{"compound": "surface reaction Ru(acac)(CO)(ads) → Ru(CO)(ads) + acac(ads) on Ru(10-11)", "system": "acac: acetylacetonate", "method": "RPBE//rev-vdW-DF2", "remark": "this method puts whole depositions too far uphill", "reaction energy (each species adsorbed separately) [eV]": 0.00}
{"compound": "reaction MoCp(CO)2(NO)* → MoCp(CO)2* + NO* on Mo(111)", "method": "RPBE//rev-vdW-DF2", "remark": "this method puts whole depositions too far uphill", "reaction energy (each species adsorbed separately) [eV]": -0.01}